Computed values

GeSi<sub>13</sub> (R3m, rhombohedral) | GFN1-xTB (tight binding) (remark: without LO-TO splitting) | highest Γ-point phonon frequency: 445 cm-1